First-principles data

[r2SCAN] LiZr2Zn3 [R-3m]: maximum on-site magnetic moment = 0.73 Bohr magnetons, spontaneous magnetization = 0.27 T, magnitude of the spin polarization at the Fermi level = 25 %, FM stabilisation energy against the most favourable competing order = 66 meV per magnetic atom
[r2SCAN+U] Li2MnSnO4 [P4122]: maximum on-site magnetic moment = 4.19 Bohr magnetons, spontaneous magnetization = 0.00 T, FM stabilisation energy against the most favourable competing order = -30 meV per magnetic atom
[r2SCAN] tetragonal CaCo2Pt2 [I4/mmm]: maximum on-site magnetic moment = 2.12 Bohr magnetons, spontaneous magnetization = 0.61 T, magnitude of the spin polarization at the Fermi level = 74 %, FM stabilisation energy against the most favourable competing order = 59 meV per magnetic atom
[HSE06] rhombohedral GdCuO2 [R-3m]: maximum on-site magnetic moment = 6.88 Bohr magnetons, spontaneous magnetization = 0.00 T, FM stabilisation energy against the most favourable competing order = -3 meV per magnetic atom
[r2SCAN+rVV10] tetragonal K2PtO2 [I4/mmm]: maximum on-site magnetic moment = 0.71 Bohr magnetons, spontaneous magnetization = 0.00 T, FM stabilisation energy against the most favourable competing order = -9 meV per magnetic atom
[r2SCAN] GdCu8Mg3Si4PTe3Se12 [Pm] (remark: the magnetic order is undecided): maximum on-site magnetic moment = 6.97 Bohr magnetons, spontaneous magnetization = 0.11 T, FM stabilisation energy against the most favourable competing order = -3 meV per magnetic atom
[r2SCAN+rVV10] tetragonal BaCa2Ru2O7 [P42/mnm] (remark: the magnetic order is undecided): maximum on-site magnetic moment = 1.09 Bohr magnetons, spontaneous magnetization = 0.31 T, magnitude of the spin polarization at the Fermi level = 92 %, FM stabilisation energy against the most favourable competing order = 0.0 meV per magnetic atom
[r2SCAN] tetragonal CsFe14Co12Ga4 [P4/mmm] (remark: the magnetic order is undecided): maximum on-site magnetic moment = 3.09 Bohr magnetons, spontaneous magnetization = 1.73 T, magnitude of the spin polarization at the Fermi level = 41 %, FM stabilisation energy against the most favourable competing order = 0.0 meV per magnetic atom
[r2SCAN] fluorite EuF2 (remark: the magnetic order is undecided): maximum on-site magnetic moment = 6.78 Bohr magnetons, spontaneous magnetization = 1.67 T, FM stabilisation energy against the most favourable competing order = 1 meV per magnetic atom
[r2SCAN+rVV10] rhombohedral ZnTi4Se8I [R3m] (remark: the magnetic order is undecided): maximum on-site magnetic moment = 0.29 Bohr magnetons, spontaneous magnetization = 0.02 T, magnitude of the spin polarization at the Fermi level = 36 %, FM stabilisation energy against the most favourable competing order = 1 meV per magnetic atom
[r2SCAN] orthorhombic Zr2Sn [Pnma]: maximum on-site magnetic moment = 0.44 Bohr magnetons, spontaneous magnetization = 0.14 T, magnitude of the spin polarization at the Fermi level = 14 %, FM stabilisation energy against the most favourable competing order = 7 meV per magnetic atom
[r2SCAN] tetragonal MnN [P4/mmm]: maximum on-site magnetic moment = 3.32 Bohr magnetons, spontaneous magnetization = 0.08 T, magnitude of the spin polarization at the Fermi level = 1 %, FM stabilisation energy against the most favourable competing order = -121 meV per magnetic atom; vs measured: MnN (θ, tetragonally distorted rocksalt, I4/mmm): ordered moment 3.3 μB (for Mn, 298 K, neutron powder diffraction)